α-quartz SiO₂(0001) surface with a geminal silanol density of 9.7 nm⁻², ordered monolayer of the aminosilane C8H21NSi (O-H* + R-SiMe2(NMe2) → O-SiMe2R* + HNMe2, R = butyl), 1.95 molecules per nm², 2 per cell by r2SCAN+rVV10 on rev-vdW-DF2 geometries (remark: this kind of calculation missed its lab check; such changes were mostly too negative) → change in work function on coating (the step in the vacuum level, with no band bending) -0.85 eV
cadmoselite (CdSe), interstitial C atom (Cᵢ) by r2SCAN+rVV10 with HSE06 band edges (remark: a lower state may be missing; a charge may not be stable) → highest stable charge 3 e
B-substituted wurtzite Al₀.₇₅Sc₀.₂₅N (8.33% cation-site substitution), (0001) film at -3% biaxial strain, one quasi-random Al32Sc12B4N48 cell by DFT (r2SCAN) (remark: the same calculation in r2SCAN+rVV10 missed its lab check) → optical permittivity perpendicular to c 4.87, optical permittivity along c 5.07
Cl on O's site in amorphous In-Ga oxide (In:Ga = 1:2) by hybrid DFT (HSE06) (remark: a learned potential made the glass; not checked against measurements) → standard deviation over sites of the reaction energy of filling the O vacancy (from ½Cl2, charge 0 when empty and +1 when filled, Fermi level at the conduction band minimum) 0.91 eV, standard deviation over sites of the reaction energy of filling the O vacancy (from ½Cl2, charge +2 when empty and +1 when filled, Fermi level at the conduction band minimum) 0.77 eV
Σ35 (513)[11-2] symmetric tilt grain boundary in L12 Al3Sc by PBEsol + Landauer transport (remark: the same calculation in r2SCAN missed its lab check on pure metals' clean boundaries) → specific resistance 1.96 fΩ m², mean electron reflection probability 53.0 %, Landauer conductance per area 0.2698 ×10¹⁵ S/m²
F_O defect in a-In-Ga-Zn-O with a cation ratio of In:Ga:Zn = 10:1:1, at an O site originally bonded to Ga at 1.87 Å, In at 2.19 Å, In at 2.31 Å, Fermi level at the conduction band minimum, against ½F2 and ½O2 by HSE06 (relaxed in HSE06) (remark: a learned potential made the glass; not checked against measurements; one site in one model) → formation energy (charge +1) -1.34 eV
α-Al₂O₃, pair made of an Al vacancy and substitutional N on the O site (V_Al–N_O), charge +4, C1 symmetry, local vibrational mode: the highest of 3, mainly a stretch of O-N by DFT (r2SCAN) (remark: its lab check passed, but had no case like this) → isotope shift of the harmonic wavenumber (¹⁵N in place of ¹⁴N at the defect's N) -33.7 cm-1, isotope shift of the harmonic wavenumber (¹⁸O in place of ¹⁶O at an O 1.20 Å from the defect's N) -30.5 cm-1
diamond cubic Si [Fd-3m], C on Si's site next to interstitial N, charge -1, Cs symmetry, local vibrational mode: the 2nd highest of 5 by DFT (r2SCAN) → harmonic wavenumber 724 cm-1, harmonic wavenumber (64-site cell, one k-point) 723 cm-1, harmonic wavenumber (¹⁵N in place of ¹⁴N at the defect's N) 723 cm-1, harmonic wavenumber (¹³C in place of ¹²C at the defect's C) 705 cm-1
the reaction CH4* → CH3* + H* on Al/Ni-terminated NiAl(110) precovered with 12.8 Al per nm², 0.94 nm² cell by harmonic transition-state theory on r2SCAN+rVV10//rev-vdW-DF2 (remark: the same calculation in rev-vdW-DF2 missed its lab check on clean surfaces' barriers) → log10 of the forward rate constant in s⁻¹ (200 °C) -5.2, log10 of the forward rate constant in s⁻¹ (300 °C) -2.6, log10 of the forward rate constant in s⁻¹ (400 °C) -0.7, log10 of the reaction probability per collision from the gas (300 °C) -13.7
SiHOCH3 adsorbed on Si-terminated ZrSi2(021) (axes c < a < b) by rev-vdW-DF2 → Si-H bond length within the adsorbate 1.50 Å
cubic diamond (C), Li substitutional (Li_C), charge +1, 2 unpaired electrons, Li relaxed off the site, no free-carrier scattering, 1e20 defects/cm³ by PBEsol (partly with r2SCAN force constants) + T-matrix and Boltzmann transport (remark: the same calculation in r2SCAN missed its lab check on dopants that give free carriers; leaves out scattering by the defect's spin or reorientation; from a small supercell, whose images affect the defect strongly; rough, as a distortion around the defect is nearly unstable) → lattice thermal conductivity at 300 K (free paths limited by boundaries to 20 nm) 61.9 W/(m K), lattice thermal conductivity at 300 K (free paths limited by boundaries to 100 nm) 157 W/(m K), lattice thermal conductivity at 300 K (free paths limited by boundaries to 1000 nm) 300 W/(m K)
gaseous Se(CF3)⁻, singlet, anion of: (trifluoromethyl)selenium by ωB97X-D3(BJ) → zero-point energy 0.363 eV, lowest harmonic wavenumber 297 cm-1, highest harmonic wavenumber 1084 cm-1
CH₂CHCCH₂O on Ru(101̄5) by rev-vdW-DF2 → net Bader charge on the adsorbate -0.98 e, work function change on adsorption (one adsorbate per 1.35 nm²) -0.32 eV, highest harmonic wavenumber of the adsorbate 2974 cm-1
the second transition state in the aqueous cleavage of the Si-O bond of Si(OSiH3)2F-OSiH3 (a cluster model of SiO2) by water, 3 further explicit waters, in pure water, associative path; at this point: 2 H transfers by B3LYP-D4/C-PCM → Si-O distance (bond to the leaving group) 1.668 Å, magnitude of the imaginary frequency 424 cm-1
Cu (111), bare, HfCl4 adsorbed on a full inhibitor layer of trichloro(propyl)silane (bound by Si(nPr)Cl3 → SiC3H7Cl2* + Cl*; 2.0 per nm²), less one molecule per cell,, 1.48 nm² cell by transition-state theory on rev-vdW-DF2//r2SCAN+rVV10 (remark: not checked against measurements; with estimated vibrations) → Arrhenius activation energy of molecular desorption (250 °C) 1.03 eV, log10 of the rate constant of molecular desorption in s⁻¹ (150 °C) 4.5, log10 of the rate constant of molecular desorption in s⁻¹ (250 °C) 6.9, log10 of the rate constant of molecular desorption in s⁻¹ (350 °C) 8.5
oxygen vacancy in amorphous In–Ga–O (In:Ga = 3:1), mean over O sites bonded to 4 In by DFT (r2SCAN) (remark: a learned potential made the glass; not checked against measurements) → energy relative to the average O site (charge +2) -0.01 eV